Computed values

We ran harmonic transition-state theory on rev-vdW-DF2 on the reaction Cu(hfac)(vtms)* → Cu(CF3C(O)CC(CF3)O)(vtms)* + H* on Al-terminated θ-CuAl2(001) precovered with 15.9 Al per nm² (1.83 nm² cell, hfac: hexafluoroacetylacetonate, vtms: vinyltrimethylsilane, SiC5H12) (remark: this method missed its lab check on clean surfaces' barriers; the surface itself rearranges; a bond is so stretched that an adsorbate may be little more than its pieces; an adsorbed state may be short-lived; it may split as it lands; the barrier may be far too high, as the path may not begin at the reactant's lowest pose; may be too fast, as any rise to the separated fragments isn't counted) and found that its log10 of the forward rate coefficient in s⁻¹ at 200 °C is -10.0, its log10 of the forward rate coefficient in s⁻¹ at 300 °C is -5.8 and its log10 of the forward rate coefficient in s⁻¹ at 400 °C is -2.9. We ran PBEsol on antipolar orthorhombic (Pbca) ZrO2 with Al on 12.5% of the cation sites and compensating vacancies on 3.12% of the O sites, with the dopants filling adjacent cation planes in turn, normal to the polar phase's a axis (stress-free, Zr28Al4O62 cell) (remark: not checked against measurements) and found that its calculated band-gap energy (counting any defect levels) is 3.51 eV. We ran r²SCAN on platinum (Pt) (space group Fm-3m, cubic) (in shear on (110) along [1-10], other stresses relaxed) (remark: a lower, probably false magnetic state was set aside; past the first instability in r2SCAN) and found that its shear-induced dilatation at 7% shear strain is 0.2 %, its shear-induced dilatation at 10.5% shear strain is 0.3 %, its shear-induced dilatation at 14% shear strain is 0.5 %, its shear-induced dilatation at 17.5% shear strain is 0.7 %, its shear-induced dilatation at 19.2% shear strain is 0.8 % and its shear-induced dilatation at 20.1% shear strain is 0.8 %. When the H_i defect in h-boron nitride (net spin 1 μB at charge 0 and 0 μB at charge -1) is calculated with r²SCAN + one-dimensional multiphonon theory with HSE06 coupling (remark: one charge is never the lowest (negative U); other routes probably dominate; such values missed their lab check badly, and real capture can be far faster), the direct NMP hole capture cross section, 300 K, charge state -1 is 8.6e-18 cm². We ran HSE06 on r²SCAN geometries on the 78 O atoms in In-Zn-O in the amorphous phase (In:Zn at. ratio 1:5) (defect-free, quenched sample 3) (remark: such values missed their lab check; a learned potential made the glass) and found that its mean abs(C_Q) of O-17 over all sites is 2.48 MHz, its average absolute nuclear quadrupole coupling constant (C_Q) of ¹⁷O for the 4 sites with 3-fold metal coordination is 4.61 MHz, its average absolute nuclear quadrupole coupling constant (C_Q) of ¹⁷O for the 71 sites with 4-fold metal coordination is 2.35 MHz and its average absolute nuclear quadrupole coupling constant (C_Q) of ¹⁷O for the 3 sites with 5-fold metal coordination is 2.63 MHz. When an O atom (bonded to 1 In and 2 Ga; 2.42 Å from the defect) at an O vacancy with one H 4.3 Å away (charge +1; as H on metal; the missing O was bonded to 1 In and 2 Ga; the metals nearest to the vacant site are Ga at 1.9 Å, In at 2.0 Å, Ga at 2.3 Å, In at 2.9 Å and Ga at 3.5 Å) in In-Ga-O in the amorphous phase (In:Ga at. ratio 1:2) is calculated with LAK on r²SCAN geometries (remark: such values missed their lab check; a learned potential made the glass), the ¹⁷O C_Q is 5.63 MHz. When Cl on O's site next to Zn on Ga's site in β-Ga2O3 (space group C2/m) (in its lowest form at each charge) is calculated with HSE06 (remark: the supercell may bias an open shell's anisotropy; not checked against measurements), the formation energy relative to the unstrained crystal at -1.5% hydrostatic volume strain, charge +1, Fermi energy at the valence band edge is 225 meV, the formation energy relative to the unstrained crystal at +1.5% hydrostatic volume strain, charge +1, Fermi energy at the valence band edge is -221 meV, the change in defect formation energy at +2% biaxial strain in the (001) plane for charge state +1, with the Fermi level at the VBM is -367 meV, the strain-induced shift in formation energy for charge state q = +1 with E_F at the valence band maximum, uniaxial stress along [100], ε = -1% is 63 meV and the strain-induced shift in formation energy for charge state q = +1 with E_F at the valence band maximum, uniaxial stress along [100], ε = +1% is -62 meV. We ran HSE06 on r²SCAN geometries on an O atom (bonded to 2 In, 1 Ga and 1 Zn at 2.12 to 2.22 Å) in a-In–Ga–Zn–O with cation ratio In:Ga:Zn = 1:2:1 (defect-free, quenched sample 6) (remark: such values missed their lab check; a learned potential made the glass) and found that its ¹⁷O C_Q is 4.60 MHz. We ran RPBE on rescaled r²SCAN geometries on N bound to a monovacancy in rhenium (Re) (space group P63/mmc, hexagonal) (N next to 5 Re) (remark: not checked against measurements) and found that its binding energy of interstitial nitrogen to the vacancy excluding ZPE (positive for attraction) is 1.00 eV and its E_b(N–vacancy) for interstitial N (positive = bound, incl. r²SCAN ZPE) is 1.00 eV. When an O atom (bonded to 3 Ga at 1.85 to 1.89 Å) (the higher in coupling of 2 such) in Ga-Zn-O in the amorphous phase (Ga:Zn at. ratio 5:1) (defect-free, quenched sample 7) is calculated with r²SCAN (remark: such values missed their lab check; a learned potential made the glass), the ¹⁷O C_Q is 5.67 MHz and the electric field gradient asymmetry parameter is 0.31. When Nb on Al's site in InAl7N8 (space group Cm) (an ordered alloy, on the 4b site with 4 N neighbours at a mean 1.90 Å) is calculated with DD-RSH-CAM, the distance between Nb and its nearest neighbor N in the -1 charge state is 2.11 Å and the niobium displacement from the lattice site in the -1 charge state is 0.20 Å. When the Ti_i defect in Al2SbAs (space group P-4m2, tetragonal) (an ordered alloy) is calculated with DD-RSH-CAM (remark: a lower state may be missing; this method missed its lab check on levels), the luminescence band width at room temperature for capture of an electron by the defect with charge +2 is 0.20 eV. When near-interface Ga dangling bond (N3 backbonds) + OH, SiO2 on polar GaN (0.7 Å into the GaN from interface 1, the Ga face, (0001), of GaN against SiO2) is calculated with HISS (remark: one site in one model; the site was built around H, so may be tight; a lower structure may be missing; its depth differs with its charge; not checked against measurements), the binding energy of OH at the defect relative to a free OH radical (positive if bound), same charge +1 before and after is 0.84 eV. When a surface Ir atom (bonded to 9 Ir, and to N of the adsorbate; 1.1 Å below the adsorbate-free surface's top heavy atom) beside intact adsorbed tBuNH2 on (111) surface of iridium with 25% of its fcc hollows occupied by oxygen in a 2×2 superstructure (coverage 0.98 per nm²) is calculated with r²SCAN on r²SCAN+rVV10 geometries, the Bader atomic charge q(Ir) in the electronic ground state is 0.12 e and the q_Bader(Ir) with the core hole (hole charge included) is -0.04 e. We ran HISS on Mo on Al's site in alpha-Al2O3 (space group R-3c) (net spin 0 μB at charge -3 and 1 μB at charge -4, in a metastable form at charge -3) (remark: a lower electronic state was found; an unsure charge correction; this method missed its lab check) and found that its (4−/3−) thermodynamic transition level above the valence band edge is 7.14 eV and its (4−/3−) thermodynamic transition level below the conduction band edge is 2.31 eV. We ran RPBE on r²SCAN geometries on the Ag_i defect in hafnium (Hf) (space group P63/mmc, hexagonal) (remark: not checked against measurements) and found that its Ag defect formation energy (reference: elemental bulk Ag) is 3.57 eV. When an In atom (with a share of the trapped electrons; neighbours O at 2.10, 2.20 and 2.21 Å; nearest metal Ga at 2.74 Å; 2.1 Å from the defect) at an O vacancy holding one H (charge -1; as H on metal; the missing O was bonded to 2 In and 2 Ga; nearest metals Ga at 1.6 Å, In at 2.1 Å, Ga at 2.2 Å, In at 2.8 Å and Zn at 3.4 Å) in a-In–Ga–Zn–O with cation ratio In:Ga:Zn = 3:2:1 is calculated with LAK on r²SCAN geometries (remark: such values missed their lab check, which had only other elements; a learned potential made the glass; it may ionize in a larger cell; metals trap two of the electrons, and in HSE06 such forms are almost never as stable as charge +1), the ¹¹⁵In quadrupolar coupling constant C_Q is -297 MHz and the electric field gradient asymmetry parameter is 0.09. When Ca on Zr's site next to Ta on Zr's site in monoclinic ZrO2 (space group P21/c) (charge -2, spin 1/2, about C1 symmetry, nucleus: Zr with 7 O at 1.98 to 2.34 Å, 3.9 Å from the atom with the most spin) is calculated with PBEsol on HSE06 geometries (remark: not checked against measurements), the quadrupole interaction constant eQV_zz/h for zirconium-91 is -33.8 MHz. We ran LAK on r²SCAN geometries on an O atom (bonded to 2 In and 2 Ga; 3.42 Å from the defect) at an O vacancy with one H 5.5 Å away (charge +1; as H on metal; the missing O was bonded to 1 In and 2 Ga; the metals nearest to the vacant site are Ga at 1.8 Å, Ga at 2.1 Å, In at 2.3 Å, Ga at 2.8 Å and Ga at 3.3 Å) in a-In–Ga–Zn–O with cation ratio In:Ga:Zn = 2:3:1 (remark: such values missed their lab check; a learned potential made the glass) and found that its ¹⁷O C_Q is -1.52 MHz. When an O atom (bonded to 4 Hf at 2.17 to 2.22 Å; 3.2 Å from the defect's centre; 2.6 Å into the monoclinic HfO2 from the interface) at an O vacancy (charge +1; spin moment 1 μB; 0.8 Å into the monoclinic HfO2 from the interface) in a stack of monoclinic HfO2(001)/amorphous SiO2 stack is calculated with HSE06 ΔSCF (remark: atoms' shifts narrowly missed their lab check; one small model of the interface; the mean of any spin-split line), the O 1s XPS chemical shift from the mean line inside the monoclinic HfO2 layer of the defect-free stack is 0.40 eV. We ran rev-vdW-DF2 on the Co_4 cluster on α-cristobalite SiO2(101) (4.9 NH2/nm²) (unreacted with the surface) (remark: the same calculation in r2SCAN+rVV10 missed its lab check; may include a change of the surface itself; rests on an intact structure that is metastable against reacting with the surface; the surface is metastable, as it has a lower form; the flat form isn't level) and found that its energy of the non-flat (heaped or upright) geometry referenced to the flat-lying geometry is -0.40 eV. When N on Se's site next to Re on W's site in 2H-WSe2 (space group P63/mmc) (2H polytype, at the measured lattice, charge 0, atom: W with 1 N at 2.02 Å and 5 Se at 2.54 to 2.55 Å, 2.0 Å from the defect) is calculated with HSE06 ΔSCF on r²SCAN geometries (remark: such values missed their lab check, which had only other elements), the W 4f XPS chemical shift relative to the defect-free host is 0.19 eV. When the O_N defect in sinoite (disilicon dinitride oxide) (net spin 1 μB at charge -2 and 0 μB at charge -3) is calculated with HISS (remark: one charge is never the lowest (negative U)), the generalised configuration coordinate offset ΔQ between the -2 and -3 charge states is 4.86 amu^½ Å and the peak atomic displacement for the -2/-3 charge-state pair is 0.70 Å. When P on Si's site next to Ti on Si's site in β-Si3N4 (space group P63/m) (charge 0, spin 1/2, about C1 symmetry, nucleus: P with 4 N at 1.58 to 1.67 Å, part of the defect, 3.01 Å from the atom with the most spin) is calculated with DD-PBE0 on HSE06 geometries, the atomic spin population (Voronoi partitioning) is 0.010 electrons.